First-principles data

With r2SCAN with spin–orbit coupling, we obtain for C15H24Cl2FeN24O8 (space group R3) a valence-band ΔSO of 0.078 eV, a VB spin splitting of 0.00 meV and a conduction-band spin splitting of 0.00 meV.
With r2SCAN with spin–orbit coupling, we obtain for luzonite AlGa3As4 (space group P-43m, #215) a valence-band ΔSO of 0.32 eV, a VB spin splitting of 0.00 meV and a conduction-band spin splitting of 0.00 meV.
Calculations on Sr2SBr2 (space group P-3m1) with r2SCAN with spin–orbit coupling yield a valence-band ΔSO of 0.21 eV, a VB spin splitting of 0.00 meV, a valence-band spin-splitting strength αv of 0.00 eV Å, a conduction-band spin splitting of 0.00 meV and a k-linear conduction-band spin-splitting coefficient of 0.00 eV Å.
Calculations on HfAg3KS4 (space group P-43m, #215) with r2SCAN with spin–orbit coupling yield a valence-band ΔSO of 0.072 eV, a VB spin splitting of 0.00 meV and a conduction-band spin splitting of 0.00 meV.
Calculations on Ra2TeS (space group R-3m) with r2SCAN with spin–orbit coupling yield a valence-band ΔSO of 0.69 eV, a VB spin splitting of 0.00 meV, a valence-band spin-splitting strength αv of 0.00 eV Å, a conduction-band spin splitting of 0.00 meV and a k-linear conduction-band spin-splitting coefficient of 0.00 eV Å.
With r2SCAN with spin–orbit coupling, we obtain for SrBaO2 (space group R-3m, #166) a valence-band ΔSO of 0.18 eV, a VB spin splitting of 0.00 meV, a valence-band spin-splitting strength αv of 0.00 eV Å, a conduction-band spin splitting of 0.00 meV and a k-linear conduction-band spin-splitting coefficient of 0.00 eV Å.
Calculations on BiCa3I3 (space group Pm-3m, #221) with r2SCAN with spin–orbit coupling yield a valence-band ΔSO of 1.64 eV, a VB spin splitting of 0.00 meV, a valence-band spin-splitting strength αv of 0.00 eV Å, a conduction-band spin splitting of 0.00 meV and a k-linear conduction-band spin-splitting coefficient of 0.00 eV Å.
With r2SCAN with spin–orbit coupling, we obtain for HgAl2Te3Se (space group P1) a valence-band ΔSO of 0.70 eV, a VB spin splitting of 4 meV, a valence-band spin-splitting strength αv of 0.28 eV Å, a conduction-band spin splitting of 5 meV and a k-linear conduction-band spin-splitting coefficient of 0.34 eV Å.
With r2SCAN with spin–orbit coupling, we obtain for LiCuGa2Te4 (space group I-4) a valence-band ΔSO of 0.59 eV, a VB spin splitting of 0.00 meV, a valence-band spin-splitting strength αv of 0.16 eV Å, a conduction-band spin splitting of 0.00 meV and a k-linear conduction-band spin-splitting coefficient of 0.28 eV Å.
Calculations on ZnY2S4 (space group Fd-3m, #227) with r2SCAN with spin–orbit coupling yield a valence-band ΔSO of 0.094 eV, a VB spin splitting of 0.00 meV, a valence-band spin-splitting strength αv of 0.00 eV Å, a conduction-band spin splitting of 0.00 meV and a k-linear conduction-band spin-splitting coefficient of 0.00 eV Å.
Calculations on Al4InAgSe8 (space group C2, #5) with r2SCAN with spin–orbit coupling yield a valence-band ΔSO of 0.16 eV, a VB spin splitting of 0.00 meV, a valence-band spin-splitting strength αv of 0.06 eV Å, a conduction-band spin splitting of 0.00 meV and a k-linear conduction-band spin-splitting coefficient of 0.13 eV Å.
Calculations on AlScY2S6 (space group R3, #146) with r2SCAN with spin–orbit coupling yield a valence-band ΔSO of 0.10 eV, a VB spin splitting of 0.00 meV and a conduction-band spin splitting of 0.00 meV.
Calculations on ZrNa2S3 (space group C2/m, #12) with r2SCAN with spin–orbit coupling yield a valence-band ΔSO of 0.11 eV, a VB spin splitting of 0.00 meV, a valence-band spin-splitting strength αv of 0.00 eV Å, a conduction-band spin splitting of 0.00 meV and a k-linear conduction-band spin-splitting coefficient of 0.00 eV Å.
With r2SCAN with spin–orbit coupling, we obtain for AcHTe (space group P-6m2, #187) a valence-band ΔSO of 0.63 eV, a VB spin splitting of 21 meV, a valence-band spin-splitting strength αv of 0.13 eV Å and a conduction-band spin splitting of 0.00 meV.
With r2SCAN with spin–orbit coupling, we obtain for ScY5N6 (space group C2/m, #12) a valence-band ΔSO of 0.052 eV, a VB spin splitting of 0.00 meV, a valence-band spin-splitting strength αv of 0.00 eV Å, a conduction-band spin splitting of 0.00 meV and a k-linear conduction-band spin-splitting coefficient of 0.00 eV Å.
Calculations on ZnLi2SiTe4 (space group I-4, #82) with r2SCAN with spin–orbit coupling yield a valence-band ΔSO of 0.84 eV, a VB spin splitting of 6 meV, a valence-band spin-splitting strength αv of 0.22 eV Å, a conduction-band spin splitting of 0.00 meV and a k-linear conduction-band spin-splitting coefficient of 0.07 eV Å.